First-principles data

compound	symmetry	system	method	remark	result
diamond-cubic Ge	Fd-3m	Ga on Ge's site next to Si on Ge's site, at the measured lattice, charge -1, atom: Si with 1 Ga at 2.38 Å and 3 Ge at 2.40 Å, part of the defect	HSE06 ΔSCF on r2SCAN geometries	such values missed their lab check; one k-point can split like atoms by about 0.3 eV; the frozen core may make Si's shifts 10 to 20% too large	Si 2p core-level binding energy shift relative to substitutional Si on the Ge site in charge state 0 -0.59 eV
SiO2 layer on the (110) surface of silicon	-	Si atom (bonded to 3 O at 1.62 to 1.64 Å and 1 Si at 2.54 Å; 1.4 Å from the defect's centre; 2.2 Å into the amorphous SiO2 from the interface) at an O vacancy (charge 0; 0.9 Å into the amorphous SiO2 from the interface) in a stack	HSE06 ΔSCF	atoms' shifts narrowly missed their lab check; one small model of the interface; the frozen core made Si's shifts 12% too large in test molecules; includes this model's interface dipole	binding-energy shift of the Si 2p photoemission line from its mean position in the defect-free Si interior 2.86 eV
Si4O5N2 layer on the (001) surface of silicon	-	Si atom (bonded to 1 O at 1.68 Å and 3 Si at 2.33 to 2.44 Å; bonded to the added O; 0.9 Å into the Si from the interface) at a Si dangling bond (backed by three Si, a model of the Pb1 centre) with added O (charge +1; 0.5 Å into the Si from the interface) in a stack	r2SCAN ΔSCF on HSE06 geometries	atoms' shifts narrowly missed their lab check; one small model of the interface; the frozen core made Si's shifts 12% too large in test molecules	binding-energy shift of the Si 2p photoemission line from its mean position in the defect-free Si interior 1.48 eV
monoclinic HfO2(001) on amorphous SiO2	-	Si atom (bonded to 3 O at 1.69 to 1.75 Å and 1 Hf at 2.69 Å; 1.4 Å from the defect's centre; 0.6 Å into the amorphous SiO2 from the interface) at an O vacancy (charge -1; spin moment 1 μB; 0.6 Å into the amorphous SiO2 from the interface) in a stack	PBEsol ΔSCF on HSE06 geometries	atoms' shifts narrowly missed their lab check; one small model of the interface; the mean of any spin-split line; the frozen core made Si's shifts 12% too large in test molecules	Si 2p chemical shift relative to the same atom in the absence of the defect -1.53 eV
sandwich of non-crystalline SiO2 between TiN(001) slabs (oxygen content raised by 1.7 atoms per nm²)	-	Si atom (bonded to 2 O at 1.63 to 1.70 Å and 2 N at 1.64 to 1.76 Å; bonded to the added N; 2.1 Å into the amorphous SiO2 from the electrode's outer plane) at N on O's site (1.9 Å into the amorphous SiO2 from the electrode's outer plane) in a stack	LAK ΔSCF on r2SCAN geometries	atoms' shifts narrowly missed their lab check; one small model of the interface; the shift's zero is unsure by a few tenths of an eV; the frozen core made Si's shifts 12% too large in test molecules	ΔE_B(Si 2p) relative to the mean E_B 3 to 5.5 Å from the metal in amorphous SiO2 without the defect -1.60 eV
nitrided SiO2 on 4H-SiC(11-20)	-	Si atom (bonded to 1 H at 1.48 Å, 1 N at 1.77 Å and 2 C at 1.91 to 1.92 Å; 3.4 Å from the defect's centre; 0.7 Å into the 4H-SiC from the interface) at interstitial H (charge +1; at the interface) in a stack	HSE06 ΔSCF	atoms' shifts narrowly missed their lab check; one small model of the interface; the frozen core made Si's shifts 12% too large in test molecules	ΔE_B(Si 2p) relative to the mean E_B inside the 4H-SiC without the defect 0.99 eV
Si3N4/Al0.25Ga0.75N system (polar Al0.25Ga0.75N orientations)	-	Si atom (bonded to 3 N at 1.77 to 1.86 Å; 0.0 Å from the defect's centre; 5.2 Å into the amorphous Si3N4 from the interface at the N face (000-1) of Al0.25Ga0.75N) at a Si dangling bond (backed by three N) (charge -1; 5.2 Å into the amorphous Si3N4 from the interface at the N face (000-1) of Al0.25Ga0.75N) in a stack	PBEsol ΔSCF on HSE06 geometries	atoms' shifts narrowly missed their lab check; one small model of the interface; the frozen core made Si's shifts 12% too large in test molecules	Si 2p chemical shift from the average binding energy in the bulk-like region of the amorphous Si3N4 in the absence of the defect -2.27 eV; Si 2p core-level shift in the initial-state approximation, relative to the average for atoms inside the amorphous Si3N4 in the absence of the defect -1.95 eV; ΔBE(Si 2p), final-state component, w.r.t. avg. BE inside defect-free a-Si3N4 -0.32 eV
C	Fd-3m	Mg on C's site next to Si on C's site, charge 0, atom: Si with 6 C at 1.82 to 2.27 Å and 1 Mg at 2.20 Å, part of the defect	r2SCAN ΔSCF	such values missed their lab check; one k-point can split like atoms by about 0.3 eV; the frozen core may make Si's shifts 10 to 20% too large	Si 2p core-level binding energy shift relative to substitutional Si on the C site in charge state 0 0.39 eV; initial-state term of ΔE_B(Si 2p) (reference: Si on the C site, defect charge 0) 0.79 eV; core-hole screening contribution to the Si 2p binding-energy shift with respect to substitutional Si_C with charge 0 -0.40 eV